First-principles data

Compound  Case  Functional  Remark  Fermi-level-independent charge state in the band gap of amorphous InGa3Zn2O8 [e]
substitutional Ga on an Hf site near the amorphous HfO2/amorphous InGa3Zn2O8 interface  2.6 Å into the amorphous HfO2 from interface 2, at a site bonded to 6 O  TASK  one site in one model; shallow levels aren't counted  -1
In on Al's site near the interface of amorphous Al2O3 on amorphous InGa3Zn2O8  0.1 Å into the amorphous InGa3Zn2O8 from interface 1, at a site bonded to 5 O  r²SCAN  one site in one model; shallow levels aren't counted  0.00